Simulation summary

Calculations on an O atom (bonded to 2 Ga and 1 Zn; 2.92 Å from the defect) at an O vacancy (charge +2; the missing O was bonded to 2 In and 1 Ga; nearest metals In at 2.1 Å, In at 2.3 Å, Ga at 2.7 Å, Ga at 3.3 Å and Ga at 3.9 Å) in reduced-density amorphous InGaZnO4 (ρ = 4.75 g cm⁻³) with DFT (r2SCAN) (remark: such values missed their lab check; a learned potential made the glass; the sign means little, as η is near 1) yield a quadrupole coupling C_Q of ¹⁷O of -4.83 MHz and a field-gradient asymmetry η of 0.98. With HSE06 on r2SCAN geometries, we obtain for an O atom (bonded to 1 In and 2 Ga; 3.25 Å from the defect) at interstitial H (charge -1; as a hydroxyl; nearest metals Zn at 2.5 Å, In at 2.7 Å, In at 2.7 Å, In at 2.9 Å and Ga at 3.1 Å) in In-Ga-Zn oxide (amorphous, 4:2:3 metal atomic ratio) (remark: such values missed their lab check; a learned potential made the glass; it may ionize in a larger cell; metals trap two of the electrons, and in HSE06 such forms are almost never as stable as charge +1) a quadrupole coupling C_Q of ¹⁷O of 5.70 MHz. Calculations on an O atom (bonded to 3 In and 1 Zn at 1.95 to 2.26 Å) in In-Ga-Zn oxide (amorphous, 4:1:1 metal atomic ratio) (quenched structure 3, no defects) with r2SCAN with semicore states (remark: such values missed their lab check; a learned potential made the glass) yield a quadrupole coupling C_Q of ¹⁷O of -1.94 MHz. With DFT (r2SCAN), we obtain for an O atom (bonded to 2 In, 1 Ga and 1 Zn at 1.87 to 2.51 Å) in amorphous In-Ga-Zn oxide (In:Ga:Zn = 5:1:3) (defect-free, quenched sample 3) (remark: such values missed their lab check; a learned potential made the glass) a quadrupole coupling C_Q of ¹⁷O of -2.75 MHz and a field-gradient asymmetry η of 0.69. With LAK on r2SCAN geometries, we obtain for an O atom (neighbours Zn at 1.87 Å (which has 4 O), Zn at 1.97 Å (4 O), In at 2.03 Å (5 O); 3.18 Å from the defect) at an O vacancy (charge +2; the missing O was bonded to 2 In and 2 Zn; nearest metals In at 2.0 Å, In at 2.2 Å, Zn at 2.7 Å, Zn at 3.2 Å and Zn at 3.7 Å) in In-Ga-Zn oxide (amorphous, 1:3:2 metal atomic ratio) (remark: such values missed their lab check; a learned potential made the glass) a quadrupole coupling C_Q of ¹⁷O of -3.20 MHz and a field-gradient asymmetry η of 0.78. Calculations on an O atom (bonded to 2 In, 1 Ga and 1 Zn; 3.89 Å from the defect) at interstitial H (charge +1; as a hydroxyl; nearest metals Ga at 2.4 Å, In at 2.5 Å, Zn at 2.6 Å, In at 2.6 Å and Zn at 3.0 Å) in In-Ga-Zn oxide (amorphous, 2:1:1 metal atomic ratio) with HSE06 on r2SCAN geometries (remark: such values missed their lab check; a learned potential made the glass) yield a quadrupole coupling C_Q of ¹⁷O of 2.21 MHz. With DFT (r2SCAN), we obtain for an O atom (bonded to 3 In and 1 Zn; to 2 In and 2 Zn without the defect; 3.59 Å from the defect) at an O vacancy (charge +2; the missing O was bonded to 3 In and 1 Zn; nearest metals In at 2.1 Å, In at 2.2 Å, Zn at 2.4 Å, In at 2.8 Å and Zn at 3.5 Å) in In-Ga-Zn oxide (amorphous, 1:1:2 metal atomic ratio) (remark: such values missed their lab check; a learned potential made the glass; includes a lasting rearrangement of the glass) a quadrupole coupling C_Q of ¹⁷O of 2.16 MHz and a field-gradient asymmetry η of 0.34. With LAK on r2SCAN geometries, we obtain for an O atom (bonded to 3 Ga at 1.82 to 1.97 Å) in Ga2O3 with an amorphous structure (quenched structure 2, no defects) (remark: such values missed their lab check; a learned potential made the glass) a quadrupole coupling C_Q of ¹⁷O of 5.88 MHz.